crystal  system  theory  remark  result
H2S adsorbed on GaN(0001), with H on three in four of the top Ga atoms  undissociated, 0.95 molecules/nm²  r2SCAN+rVV10  not checked against measurements; the slab has an unscreened polarization field  adsorption energy, negative when adsorption is favourable -1.27 eV
gas-phase dissociative ionization e⁻ + Te(tBu)2 → Te(tBu) + tBu⁺ + 2 e⁻  -  ωB97M-V//ωB97X-D3(BJ)  not checked against measurements  thermodynamic energy threshold E_thr at 0 K 8.51 eV
reaction Ru(chd)(CO)3* → Ru(CO)3* + chd* on Ru(0001) precovered with 5.0 O per nm²  1.59 nm² cell, chd: 1,3-cyclohexadiene  rev-vdW-DF2  this method missed its lab check on clean surfaces' barriers; the path may rise further; any barrier to entering the layer is left out; only an estimate, as no saddle converged  ETS − E(gas-phase reactant) -0.04 eV
(0001) surface of β-Si₃N₄ with 6.0 OH and 6.0 NH groups per square nanometre  reaction O-H* + MoCl5 → O-MoCl4* + HCl at a full inhibitor layer of (dimethylamino)trimethylsilane (bound by SiMe3(NMe2) + H* → SiC3H9* + C2H7N; 2.0 per nm²), less one molecule per cell,, 1.50 nm² surface unit cell  optB88-vdW//r2SCAN+rVV10  not checked against measurements; the slab has a lower form  reaction energy to the adsorbed products, relative to the separated reactants -1.04 eV; overall reaction energy, separated reactants to separated products -0.80 eV
gas-phase dissociation Si(NMe2)3(OEt) → Si(NMe2)3 + OEt  -  B2GP-PLYP-D3(BJ)//ωB97X-D3(BJ)  not checked against measurements; a structure keeps a stray imaginary mode  bond dissociation energy at 0 K 5.17 eV
clean tungsten (110) surface  ordered monolayer of the alkyne C12H5F17 (R-C≡CH → RCC* + ½ H2, R = 1H,1H,2H,2H-perfluorodecyl), 2.83 molecules per square nanometre, with 1 in the computational cell  BEEF-vdW on rev-vdW-DF2 geometries  not checked against measurements  reaction energy per molecule relative to the uncoated surface and gas-phase molecules (negative = favorable) -4.18 eV; work function Φ of the uncoated substrate 5.07 eV
amorphous HfO₂ bearing 6.7 OH groups per square nanometer  Cl atom (bonded to Ta, and to Hf of the surface) of intact adsorbed TaCl5, adsorption density 0.84 nm⁻²  r2SCAN ΔSCF on r2SCAN+rVV10 geometries  its lab check passed, but had no case like this; one small patch, and a learned potential made the glass; a bond of the surface opens  Cl 2p3/2 binding energy (referenced to the vacuum level of the adsorbate-free surface, calibrated to one measured line) 203.32 eV
gas-phase dissociation Rh(Me-amd)(C2H4)2⁺ → Rh(Me-amd)(C2H4) + C2H4⁺  Me-amd: N,N'-dimethylacetamidinato  ωB97M-V//ωB97X-D3(BJ)  not checked against measurements  0 K dissociation energy 5.09 eV